gas-phase dissociation Mg(OH)(Me-amd) → Mg(Me-amd) + OH, Me-amd: N,N'-dimethylacetamidinato; CCSD(T)//ωB97X-D3(BJ) (remark: not checked against measurements); ΔE_diss(0 K): 4.98 eV
Rh (space group Fm-3m), randomly placed W atoms on Rh sites, 5.8 per 100 lattice sites, atoms at rest, averaged over directions; r2SCAN + Kubo-Greenwood on PBEsol geometries; residual electrical resistivity: 13.9 micro-ohm cm; specific residual resistivity of the defects ρ0/c: 2.4 μΩ cm per % of sites
SiHI2 adsorbed on the N(CH3)2-precovered Si-terminated NbSi2(10-12) surface (3.9 N(CH3)2/nm²), 1.53 nm² cell; rev-vdW-DF2 (remark: the surface itself rearranges; a bond is so stretched that an adsorbate may be little more than its pieces; the layer rearranges into a higher form than its reference, and a lower one may exist; an adsorbed state may be short-lived); total net Bader charge summed over the adsorbate atoms: -0.94 e; ΔΦ (after minus before adsorption): 0.39 eV; harmonic ν_max of the adsorbate: 1068 cm^-1
aqueous conversion of [Ti(C2H3O2)(H2O)5]²⁺ (pentagonal bipyramidal, doublet, ligand bound by 2 carboxyl O) to [Ti(C2H3O2)(H2O)6]²⁺ (square antiprismatic, doublet, ligand bound by 2 carboxyl O), balanced by liquid water; ligand, in any protonation state: acetate; LC-ωPBE-D3(BJ)/SMD//B3LYP-D4 with no outer waters (remark: not checked against measurements); standard ΔG at 25 °C: 31.5 kJ mol⁻¹
In-Ga-O in the amorphous phase (In:Ga at. ratio 2:1), In atom (bonded to 6 O at 2.09 to 2.65 Å), defect-free, quenched sample 3; HSE06 on r2SCAN geometries (remark: such values missed their lab check, which had only other elements; a learned potential made the glass); QCC C_Q for In-115: -193 MHz
fragmentation of adsorbed Ni(CH2CHCH2)(CH2CHCH) into Ni(CH2CHCH2) and CH2CHCH adspecies on Al-terminated NiAl(100); r2SCAN+rVV10//rev-vdW-DF2 (remark: this method puts whole depositions too far uphill); reaction energy relative to isolated adsorbed species, without coadsorbate interactions: -0.30 eV
hydroxylated monoclinic ZrO2(001), with 7.5 bridging OH per nm², Zr atom (in C6H18N3Zr; bonded to 3 N, and to 3 O of the surface) of the adsorbed product of the step O-H* + Zr(NMe2)4 → O-Zr(NMe2)3* + HNMe2, coverage 0.93 per nm²; HSE06 ΔSCF on r2SCAN+rVV10 geometries (remark: its lab check passed, but had no case like this; the product may have lower forms; less sure for a transition metal in a compound); Zr 3d5/2 binding energy shift relative to the substrate peak: -1.02 eV
α-cristobalite SiO2(101) with 4.9 single silanols per nm², band of the bend of CH bonded to two C and Ru (the 2nd highest in wavenumber of 6 such; one mode per cell) at the reacting site after the step O-H* + RuCpEt(CO)2 → O-Ru(C5H5)(CO)2* + C2H6, 1.6 nm² cell; GGA-PBEsol (remark: not checked against measurements; the product may have lower forms); infrared intensity I⊥ (per cell, field perpendicular to the surface plane): 0.0 km/mol
clean germanium-terminated silicon (001) surface, 2×1, neutral S atom on Si's site, 2.36 nm² cell; RPBE//r2SCAN+rVV10 (remark: r2SCAN+rVV10 missed its lab check; includes a rearrangement of the surface; may include the trapping of the dopant's carrier); energy change on moving the atom from the ninth to the fourth layer, beneath a dimer row: -1.22 eV
bare β-Si3N4(0001), Cl atom (in Cl2HSi; bonded to Si, and to Si of the surface) of reacted SiHCl3 (split into Cl2HSi (on N and Si) and Cl (on Si)), coverage 0.67 per nm²; r2SCAN ΔSCF on r2SCAN+rVV10 geometries (remark: its lab check passed, but had no case like this; the surface is metastable, as it has a lower form; other products may be lower); Cl 2p3/2 BE (vs. E_vac of the adsorbate-free surface, one-point calibration to experiment): 206.51 eV
amorphous-phase MgSiO3, reaction Si-O + HBr → Si-Br + H-O of one molecule with one Si-O bond, at one 1.73 Å bond picked as typical, with the attacked Si bonded to 4 O, and the leaving O to 2 Si and 1 Mg at angles of 120° and 132° to the bond; PBE0-D3(BJ) on r2SCAN+rVV10 geometries (remark: the same calculation in r2SCAN+rVV10 missed its lab check on reaction energies; a learned potential made the glass; other bonds change too; the search is unsure in glasses with a metal; the molecule falls apart with no barrier); net reaction energy E_rxn (reference: molecule in vacuum and empty glass matrix, negative values favorable): 1.12 eV
4H-silicon carbide, Ca_Si center, 4H polytype, charge -1, spin 1/2, on the quasi-cubic site of Si, about Cs symmetry, nucleus: Si with 4 C at 1.86 to 1.90 Å, 1.86 Å from the atom with the most spin, mean of 3 alike; DD-PBE0 on HSE06 geometries (remark: the isotropic part lacks core polarization); isotropic part of the ²⁹Si hyperfine tensor: 24.2 MHz; ²⁹Si anisotropic HFCC A_aniso (A∥ = A_iso + 2A_aniso): 0.38 MHz
additional Cl atom in a-TiSi, in one cell, at the highest saddle of the easiest endless path, with nearby atoms Ti 2.27, Ti 2.32, Ti 2.34, Ti 2.51, Si 2.60 Å away; r²SCAN (remark: a learned potential made the glass); Bader charge on Cl: -0.99 e; partial atomic volume Ω_Cl (rough estimate): 24.8 Å³; maximum host-atom displacement (Si atom): 1.03 Å
fluorinated anatase TiO2(101) surface holding 5.2 bridging and 5.2 terminal F per nm², O atom (bonded to C, and to Ti of the surface) of intact adsorbed acetic acid, coverage 0.86 per nm²; PBEsol ΔSCF on r2SCAN+rVV10 geometries (remark: not checked against measurements); EB(O 1s) − EB(O 1s, O bonded to C in AcOH gas): 0.73 eV
clean TiN(100) surface, surface N atom (bonded to 5 Ti, and to Zr of the adsorbate; 0.1 Å above the adsorbate-free surface's top heavy atom) beside the adsorbed product of the step Zr(NMe2)4 → Zr(NMe2)3* + NMe2*, coverage 0.86 per nm²; r2SCAN on r2SCAN+rVV10 geometries (remark: the program warned about the relaxation's electronic state; the product may have lower forms); ground-state q_Bader(N): -1.92 e; q_Bader(N) with the core hole (hole charge included): -1.59 e
Si dangling bond with three Si back-bonds in the near-interface region of Si(001) covered by Al2O3, 0.9 Å into the Si from interface 1, the upper (001) face of Si against Al2O3, total charge 0, reaction: Si• + H2 → Si-H + H; r²SCAN (remark: one path at one site in one model; the bonds that change differ from those named; the same calculation in HSE06 missed its lab check); reaction energy ΔEr with non-interacting reactants and non-interacting products: 1.51 eV